When Hf5Al2C3 (R-3m) (-1.2% biaxial strain in the (0001) plane) is calculated with SevenNet-0 (machine-learned potential), the V/N is 15.9 Å³/atom.

When Li5SbO5 (C2/m) (+1.5% uniaxial strain along [001]) is calculated with GGA-PBEsol, the εs is 12.2.

We ran GGA-PBE on RhCu (P63/mmc) (on the lattice of CoCu) and found that its magnetic moment per atom is 0.00 Bohr magnetons per atom.

We ran GGA-PBEsol on an ultrathin sheet of In2Ga2Se3Te (+0.75% biaxial strain in its plane) (remark: doubtful) and found that its conduction band minimum below the vacuum level is 4.23 eV.

We ran SevenNet-0 (machine-learned potential) on ScTaO4 (P21) (+3% biaxial strain in the (100) plane) and found that its V/N is 11.6 Å³/atom.

When LiCdH2 (P4/mmm) (at 2.5 GPa) is calculated with r²SCAN, the lattice parameter a is 3.894 Å, the c is 2.963 Å, the density is 4.487 g/cm³, the mean distance to the closest neighbouring atom is 2.072 Å, the shortest Cd–X distance (X in the first shell) is 1.947 Å and the first-shell Cd bond distance (max.) is 1.947 Å.

We ran GGA-PBEsol on SnSiGe2 (Pmm2) (-3% biaxial strain in the (010) plane) and found that its V/N is 23.9 Å³/atom.

When CdZnO2 (P3m1) is calculated with SevenNet-l3i5 (machine-learned potential), the V/N is 14.7 Å³/atom.